Simulation summary

crystal & space group & system & theory & remark & result \\
\hline
monoclinic hafnium oxide & - & Ni-for-Hf substitution, charge -2, spin 1, about C1 symmetry, nucleus: O with 2 Hf at 1.99 to 2.01 Å and 1 Ni at 2.05 Å, 2.05 Å from the atom with the most spin & DD-PBE0 on HSE06 geometries & the sign means little, as η is near 1 & nuclear quadrupole coupling constant of ¹⁷O -0.87 MHz \\
quartz (silica) & No. 154 & missing Si atom, charge -3, spin 1/2, about C1 symmetry, nucleus: O with 2 Si at 1.59 to 1.65 Å, 4.97 Å from the atom with the most spin & r2SCAN on HSE06 geometries & HSE06, which gave the structure, may spread the hole too far & nuclear quadrupole coupling constant of ¹⁷O -5.25 MHz; atomic spin population (Voronoi partitioning) 0.015 electrons \\
alpha-Al2O3 & R-3c & N on O's site next to a vacancy of Al, charge -1, spin 1/2, about C1 symmetry, nucleus: O with 1 N at 1.42 Å and 2 Al at 1.92 to 2.00 Å, 1.42 Å from the atom with the most spin & r2SCAN on HSE06 geometries & - & nuclear quadrupole coupling constant of ¹⁷O -12.5 MHz; atomic spin population (Voronoi partitioning) 0.086 electrons \\
monoclinic zirconia & No. 14 & pair made of a C-for-O substitution and a missing O atom, charge -1, spin 1/2, on the O site with 4 Zr at a mean 2.21 Å and the O site with 3 Zr at a mean 2.09 Å, about C1 symmetry, nucleus: O with 3 Zr at 2.04 to 2.16 Å, 3.79 Å from the atom with the most spin & r2SCAN on HSE06 geometries & - & nuclear quadrupole coupling constant of ¹⁷O 0.76 MHz; atomic spin population (Voronoi partitioning) 0.030 electrons \\